Q: What does r²SCAN+rVV10 give for the orthorhombic PtSi(100)/cubic BeS(111)B interface (remark: this method failed a lab check: work of separation)?
A: The work of separation (WoS) is 1.89 J/m^2.

Q: What does r²SCAN+rVV10 give for the rhombohedral B13C2(01-15)/cubic AlP(110) interface?
A: The closest atomic contact across the interface is 1.90 Å and the interfacial dipole shift is 0.649 eV.